{"compound": "wurtzite AlN", "space_group": "P63mc", "system": "B on Al's site next to interstitial N, charge 0, spin 1/2, about Cs symmetry, nucleus: N with 1 N at 1.36 Å, 1 B at 1.51 Å and 3 Al at 2.07 to 2.29 Å, part of the defect and with the most spin", "method": "r²SCAN on HSE06 geometries", "remark": "in a test radical the isotropic part was over 25% off the all-electron value", "isotropic part of the nitrogen-14 hyperfine tensor [MHz]": 40.3, "dipolar hyperfine coupling T of ¹⁴N (A∥ = A_iso + 2T) [MHz]": 31.7}